Calculated properties

crystal, space group, case, method, remark, result
Sr₃NiPtO₆, "R3̄c, No. 167", -, r²SCAN+U, -, highest phonon frequency 640 cm-1; mean phonon frequency 290 cm-1; Debye temperature of the mean phonon frequency 556 K; widest phonon gap 72 cm-1; zero point energy 53.9 meV/atom; isochoric specific heat at 298 K 0.371 J/(g K)
RuIrO4, I41md, -, r²SCAN, -, percent change of axes for 1 percent of volume (a) 0.40; percent change of axes for 1 percent of volume (c) 0.19
CaZn2Ti2O7, Imm2, -, HSE06, -, electronic permittivity 4.14; refractive index 2.03; birefringence 0.142; reflectance below the gap 0.116; electronic polarisability 17.2 Å³ per formula unit
Ti2SnO6, P-31m, electrons, HSE06 + SOC, -, Seebeck coefficient at 300 K (doping 1e+18 per cm³) -528 μV/K; Seebeck coefficient at 300 K (doping 1e+19 per cm³) -331 μV/K; Seebeck coefficient at 300 K (doping 1e+20 per cm³) -150 μV/K; Seebeck coefficient at 300 K (doping 1e+21 per cm³) -42 μV/K
Mn₃CrO₈, "P6₃mc, No. 186", -, r²SCAN+U, -, mean phonon frequency (Mn) 336 cm-1; mean phonon frequency (Cr) 309 cm-1; mean phonon frequency (O) 484 cm-1
CaSnN2, R-3m, at 600 K, r²SCAN, -, frequency below which heat is carried in 100 nm grains (50%) 133 cm-1; frequency below which heat is carried in 100 nm grains (90%) 292 cm-1
Sr2Bi2Te5, P-3m1, -, HSE06, -, electronic permittivity 11.5; refractive index 3.39; birefringence 0.683; reflectance below the gap 0.296; electronic polarisability 60.0 Å³ per formula unit
CuGaSeS, "Cc, No. 9", -, r²SCAN + SOC, "The undoped crystal's own electrons and holes change the coefficient by 10 μV/K or more up to 10¹⁸ per cm³ at 900 K, and the second set's often at heavier doping and lower temperature too. Those values hang on the gap, and on giving electrons and holes the same relaxation time. r2SCAN usually makes a gap too narrow. HSE06 gives these bands a gap of 1.72 eV", "undoped Seebeck coefficient (best conducting, 600 K) -379 μV/K; undoped Seebeck coefficient (best conducting, 900 K) -290 μV/K; undoped Seebeck coefficient (second, 600 K) -563 μV/K; undoped Seebeck coefficient (second, 900 K) -412 μV/K; undoped Seebeck coefficient (third, 600 K) -653 μV/K; undoped Seebeck coefficient (third, 900 K) -367 μV/K"